First-principles data

titanium indium nitride Ti6In2N, (111)-oriented film, thickness ≈ 10 Å, indices referred to the ordered cell, Al substituted for the outermost In / GGA-PBEsol / electron work function 4.3 eV
tetragonal Ti5AlPb2 intermetallic (I4/mcm, no. 140), (101) surface plane, film thickness 9.3 Å / WC (remark: doubtful: it includes the strain energy of another functional's geometry) / surface energy per unit area 1.7 J m-2
tetragonal La3Rh2C2N3 (I4/mmm, no. 139) / r2SCAN+SOC / DOS within ~0.4 eV of EF 0.264 states/eV per atom
monoclinic NaGeF2Br (P2_1/m, no. 11) / HSE (remark: doubtful) / mh* (harmonic average over directions) 1.607 mₑ